Simulation summary

VNb₃Ta₂ (R-3m) by hybrid DFT (HSE06) → bulk modulus B_0 201 GPa
CaYAg2Ge2 (P-3m1) by DFT (r2SCAN) → bulk modulus B_0 67 GPa
MgCdZn2Te3S (Cm) by DFT (PBEsol) → bulk modulus B_0 47 GPa
Ru₅V₂W (Fmm2) by DFT (PBEsol) → bulk modulus B_0 292 GPa